bare Cu(111), surface Cu atom (bonded to H and 9 Cu, and to Si of the adsorbate; 0.1 Å above the adsorbate-free surface's top heavy atom; one of 2 alike) beside intact adsorbed (di-sec-butylamino)silane, coverage 1.14 per nm²
functional: r2SCAN+rVV10
copper–hydrogen bond length: 1.62 Å
shortest Cu–Cu bond length: 2.51 Å
d_max(Cu–Cu): 2.58 Å
length of the Cu-Si bond to the adsorbed species: 2.37 Å